{"compound": "L12 Ni3Si", "system": "on the lattice of Ni3Ge", "method": "CHGNet 0.3.0 (machine-learned potential)", "bulk modulus [GPa]": 150}
{"compound": "Si3N4", "space_group": "I-43d", "system": "on the lattice of Ge3N4", "method": "PET-OMat-S+D3(BJ) (machine-learned potential)", "bulk modulus [GPa]": 117, "expt.": "unstrained Si3N4 (phase not stated): bulk modulus = 235 GPa (ceramic)"}